First-principles data

Compound & Symmetry & Theory & Remark & Energy of mixing ΔE$_{mix}$ (reference states: Ni$_{3}$Co and Cu$_{3}$Co, both in space group Pm-3m) [meV atom⁻¹] \\
\hline
Cu5NiCo2 & I4/mmm & DFT (LDA) & doubtful: it includes the strain energy of another functional's geometry & 17.21 \\